Within rev-vdW-DF2, the reaction Al(C2H5)(dmap)* → Al(dmap)* + C2H5* on Al-terminated Ni2Al3(10-11) (dmap: 1-dimethylamino-2-propoxide) is found to have a TS Al···C distance (bond cleavage) of 2.77 Å, a magnitude of the imaginary frequency at the transition state in the rigid-slab approximation of 74 cm^-1, a net charge on the adsorbate at the saddle point (Bader partitioning) of -0.95 e and a zero-point energy contribution to the forward activation barrier of -0.04 eV.

the reaction Ru(CH3)Cp(CO)2* → Ru(CH3)(CO)2* + (Cp)* on Ru(0001) precovered with 10.1 H per nm² (periodic surface cell of 1.59 square nanometres) was studied in rev-vdW-DF2 (remark: the search may have missed a lower arrangement of the layer; DFT didn't follow the whole path), where its TS Ru···C distance (bond cleavage) equals 2.32 Å, its magnitude of the imaginary frequency at the transition state in the rigid-slab approximation equals 121 cm^-1, its net charge on the adsorbate at the saddle point (Bader partitioning) equals -0.75 e and its zero-point energy contribution to the forward activation barrier equals -0.16 eV.

Within ωB97M-V//r2SCAN+rVV10, TaCl₅ on the bare AlN(101̄0) surface (coverage 1.08 × 10¹⁴ cm⁻², molecular state) (remark: not checked against measurements; partly dissociated, with a bond stretched by over 18%; at best metastable, as a reacted form is lower in r2SCAN+rVV10) is found to have an adsorption energy (negative if bound) of -5.80 eV.

Within ωB97M-V/SMD//B3LYP-D4, Si–C bond breaking by HF₂⁻ ions in aqueous solution for Si(OH)₃–C₆H₅, a cluster model of an unexposed or plasma-treated low-k dielectric film (microsolvated by 3 extra waters, 1 mol/L etchant, associative route) (remark: this method missed its lab check; the change with temperature is unreliable) is found to have a largest free energy barrier at 80 °C measured from the reactants or any preceding minimum of 126.3 kJ/mol and a decadic logarithm of the Eyring–Polanyi rate per bond in s⁻¹ at 80 °C with etchant at 1 mol dm⁻³ of -5.8.

Within PBE0-D3(BJ)//ωB97X-D3(BJ), the gas-phase abstraction Mo((CH3)3CN)2Cl2 + CH3 → Mo(CH3C(CH2)(CH3)N)((CH3)3CN)Cl2 + CH4 (remark: the same calculation in ωB97M-V missed its lab check on activation energies) is found to have a H(TS) − H(separated reactants) at 298 K on the doublet (S = 1/2) surface of 36.2 kJ/mol.

An O atom (bonded to H and C, and to Hf of the surface; donating an H bond to O) of intact adsorbed tBuOH on hydroxyl-covered monoclinic HfO₂(1̄11) with OH densities of 2.3 nm⁻² (terminal) and 2.3 nm⁻² (bridging) (adsorbate coverage of 0.76 per nm²) was studied in PBEsol ΔSCF on r2SCAN+rVV10 geometries (remark: not checked against measurements), where its core-level O 1s binding-energy shift (relative to O bonded to H and C in gaseous tBuOH) equals -0.86 eV.

The etch step (*NH)2(*O)SiF + HCl(g) → (*NH)(*O)SiClF + *NH2 (HCl breaking the Si-N back bond) on amorphous Si₂N₂O surface with 1.7 NH₂/nm², 3.4 OH/nm² and 3.4 NH/nm² (site: Si, initial bonds (Å): F 1.59, O 1.64, N 1.69, N 1.71, bond broken: 1.71 Å, cell area: 1.18 nm²) was studied in transition-state theory on rev-vdW-DF2//r2SCAN+rVV10 (remark: r2SCAN+rVV10 missed its lab check on barriers; a higher saddle may lie on the way; its edge-sharing tetrahedra may be unusually reactive; one patch of a glass that a learned potential made; one site of one small amorphous model; the saddle covers only a later part of the step; the surface is metastable, as it has a lower form), where its log10(r/s⁻¹) for barrier crossing per vacant site from the gas at 1 Torr and 250 °C equals -0.7 and its log10(r/s⁻¹) for barrier crossing per vacant site from the gas at 1 Torr and 600 °C equals 0.3.

Within RPBE, V_O near the nitrided SiO₂/polar-face 4H-SiC interface (0.6 Å into the amorphous SiO2 from interface 2, the C face, (000-1), of 4H-SiC against nitrided SiO2, total charge 0, reaction: Si-C + H2 → Si-H + H-C) (remark: one path at one site in one model; may include a change elsewhere in the stack; not checked against measurements) is found to have a transition-state energy relative to the isolated neutral site and gas-phase H₂ of 2.80 eV and an energy of the final state with respect to the neutral site plus free H₂ of 0.58 eV.

Within r2SCAN+rVV10, a surface Cu atom (bonded to 2 O; 0.7 Å below the adsorbate-free surface's top heavy atom) beside reacted GaMe3 (split into C2H6Ga (on O) and CH3O (with O from the slab, with no bond to the surface)) on pristine Cu₂O(111) (adsorbate coverage of 0.81 per nm²) (remark: another termination may be more stable; the surface is metastable, as it has a lower form; includes a rearrangement of the slab; other products may be lower) is found to have a Cu–O bond length of 1.84 Å.

Within ωB97M-V/SMD//B3LYP-D4, the aqueous cleavage of the Sc-O bond of ScCl2(H2O)-OSc(OH)2(H2O) (a cluster model of Sc2O3) by OH⁻ (3 further explicit waters, etchant at 1 mol/L, hydrolysis) (remark: this method missed its lab check; the change with temperature is unreliable; the metal has fewer neighbors than in many solids, so may react far more easily than its film; the metal may hold too few waters; ωB97M-V's barriers on metals are below measured ones; forms with a further bridge, which can be much lower, were left out) is found to have a largest free energy barrier at 80 °C measured from the reactants or any preceding minimum of 55.8 kJ/mol and a decadic logarithm of the Eyring–Polanyi rate per bond in s⁻¹ at 80 °C with etchant at 1 mol dm⁻³ of 4.6.

F on O's site in HfSiO4 (I41/amd) (net spin 1 μB at charge 0 and 0 μB at charge -1) was studied in HISS (remark: one charge is never the lowest (negative U); such values missed their lab check), where its vertical emission energy for recombination of a conduction band electron with the defect in charge state 0 equals 0.54 eV, its Franck-Condon photoionization energy for electron release from charge -1 equals 4.69 eV, its vertical PL energy, valence band hole captured by the defect at q = -1 equals 3.52 eV and its optical ionization energy (vertical) for hole detrapping from charge 0 equals 7.66 eV.

*CH₂OH → *CHOH + *H on the Hf/N-terminated HfN(100) facet was studied in optB88-vdW//rev-vdW-DF2 (remark: not checked against measurements), where its surface reaction energy ΔE, each adsorbate in its own cell equals 0.99 eV.

A gallium–vacancy defect pair (Ga_{Si}–Va_{C}) in 4H-SiC (4H polytype, charge 0, spin 1/2, on the hexagonal site of Si and the quasi-cubic site of C, about Cs symmetry, nucleus: Si with 4 C at 1.88 to 1.91 Å, 3.05 Å from the atom with the most spin) was studied in r2SCAN on HSE06 geometries, where its site spin magnetisation (Voronoi-cell integration) equals 0.015 electrons.

Within r2SCAN meta-GGA, an O atom (bonded to 4 Zn at 1.91 to 1.99 Å) in amorphous In-Zn-O with In:Zn = 2:1 (defect-free quenched configuration #4) (remark: such values missed their lab check; a learned potential made the glass) is found to have a ¹⁷O C_Q of -1.09 MHz and a quadrupolar asymmetry parameter ηQ of 0.57.

Within optB88-vdW//rev-vdW-DF2, the step H₂O* + I* → HI* + OH* on θ-CuAl₂(101) terminated by Al/Cu (remark: not checked against measurements) is found to have a surface reaction energy ΔE, each adsorbate in its own cell of 0.71 eV.

Within HSE06 ΔSCF on r2SCAN geometries, a hydroxyl's O at an O vacancy holding two H (charge +2) in Ga₂O₃ (amorphous) (remark: a learned potential made the glass) is found to have an intersite spread in the chemical shift of the O 1s photoelectron binding energy (1σ, 8 sites) of 0.45 eV.